Q: What does HSE give for Li4UO5 (I4/m) (+0.75% (001) biaxial strain)?
A: The average volume per atom is 10.0 Å3/atom.

Q: What does GGA-PBEsol give for MnGe7SeTe7 (Cm) (remark: doubtful: the gap is so narrow that the bands may be inverted)?
A: The hole effective mass (harmonic mean over directions) is 0.150 m0.

Task: estimate the GGA-PBEsol result for KCu4S3 (P4/mmm).
Answer: average volume per atom 16.7 Å3/atom

Q: What does SevenNet-l3i5 (machine-learned potential) give for ordered Mg0.4Hg0.4Zn0.2Te (I-4m2) (+2% (001) biaxial strain, out-of-plane dimension fixed)?
A: The E_strained − E_unstrained is 6.187 meV per atom and the direction-averaged in-plane stress σ_ip (positive for tension) is 1.380 GPa.